Compound  Symmetry  Functional  Remark  Result
Rb2KScBr6  #14  r2SCAN+rVV10  -  formation energy relative to the convex hull 12 meV/atom; crystal binding energy relative to isolated atoms 3.57 eV per atom; calculated density 3.51 g/cm^3
TaFeIrAl  #216  r²SCAN  metallic, and in good metals electrons carry most of the heat  B/G ratio 2.32; speed of sound (longitudinal) 5.18 km s⁻¹; S-wave velocity VS 2.71 km s⁻¹; average acoustic velocity 3.03 km s⁻¹; Debye temp. 372 K; κL,min 1.0 W/mK
Li4CuWO6  #5  r2SCAN+U  -  onset of opposite-spin states below the top of the valence band 0.35 eV; energy separation between the spin-up and spin-down conduction band minima 1.10 eV
LaPtAu11  #12  r²SCAN  -  ε2^inter(0.5 eV) 78; ε2^inter(0.75 eV) 54; ε2^inter(1 eV) 42; ε2^inter(1.25 eV) 32; ε2^inter(1.5 eV) 22; ε2^inter(2 eV) 17
Dy(HCO2)3  R3m  r2SCAN shifted to the HSE06 gap  -  refractive index perpendicular to the c axis at 589 nm 1.74; refractive index along the c axis at 589 nm 1.71
Pr2Ni3Ge5  #72  r²SCAN  -  bulk modulus 113 GPa
Sr2PdO3  #71  r²SCAN  -  effective mass of electrons 0.52 m_e
Zr2PdAu  #123  r²SCAN  -  N(EF) 0.94 per eV per atom
InBi  #186  r2SCAN+rVV10  -  mean atoms-in-molecules (AIM) charge on In 0.43 e; mean atoms-in-molecules (AIM) charge on Bi -0.43 e
Li2MgIn  #225  r²SCAN  -  volume-normalised absorption cross-section of a small spherical particle in water over 400–700 nm 11 μm²/μm³; volume-normalised absorption cross-section of a small spherical particle in water over 700–1350 nm 7.4 μm²/μm³
Cr3FeP4  #6  r²SCAN  -  Fe atomic magnetic moment μ(Fe) 0.10 μ_B
Nd2Ni5B4  #12  r²SCAN  -  CIELAB lightness L* 75; CIELAB a* (+ red, − green) 3; CIELAB b* 2; CIELAB chroma C* 3
clinopyroxene ZnSiO3  -  r²SCAN  -  electron density-of-states effective mass 0.43 m_e; effective density of states in the conduction band at room temperature 7e+18 cm⁻³; energy offset of the second conduction band from the first 2.71 eV; mh* 4.1 m_e; hole density-of-states effective mass 4.5 m_e; effective density of states in the valence band at room temperature 2.4e+20 cm⁻³
LiCaUS4  #74  r2SCAN+rVV10  -  electron effective mass along a 20 m_e; electron effective mass along c 28 m_e
LaCoO3  #167  r2SCAN+U shifted to the HSE06 gap  -  refractive index perpendicular to the c axis at 589 nm 2.65
RuAuAl2  #123  r²SCAN  -  ΔHf -0.6 eV per atom